Compound; System; Theory; Remark; C_Q (e²qQ/h) of ⁷¹Ga [MHz]; Asymmetry parameter of the nuclear quadrupole interaction
a-InGaZnO4 cooled at a rate of 3 × 10¹² K/s; "Ga atom (with a share of the trapped electrons; neighbours O at 1.85, 1.88 and 1.96 Å; nearest metal In at 2.64 Å; 2.63 Å from the defect) at interstitial H (charge -1; as a hydroxyl; nearest metals Ga at 2.4 Å, Zn at 2.6 Å, Ga at 2.6 Å, In at 2.7 Å and In at 2.9 Å)"; r2SCAN; "such values missed their lab check; a learned potential made the glass; metals trap two of the electrons, and in HSE06 such forms are almost never as stable as charge +1; includes a lasting rearrangement of the glass"; 23.0; 0.68